Computed values

Crystal	Symmetry	System	Functional	Remark	Formation energy per atom [eV/atom]
trigonal Tl2Al2SSe3	P3m1, trigonal	-	PET-OMAD-S+D3(BJ) (machine-learned potential)	-	-0.38
orthorhombic NiGe	Pnma	-	vdW-DF-cx	-	-0.36
orthorhombic CrNi3	Pmmn, orthorhombic	-	MACE-MPA-0 (machine-learned potential)	not the ground state	-0.01
monoclinic NaLiAs2Se4	Cm, monoclinic	2/2 superlattice	MS2	doubtful: it includes the strain energy of another functional's geometry	-0.56
trigonal ZrTiNbN3	P3m1, trigonal	-	PBE	doubtful: it includes the strain energy of another functional's geometry	-1.43
monoclinic Pt3PdSi2Ge2	Pm, monoclinic	1/1 superlattice	PBE	doubtful: it includes the strain energy of another functional's geometry	-0.54
hexagonal PdPtAu2	P-6m2, hexagonal	1/1 superlattice	LDA	-	0.01
monoclinic In2GaAlSb4	Pm, monoclinic	-	PBE+D3(BJ)	doubtful: it includes the strain energy of another functional's geometry	-0.04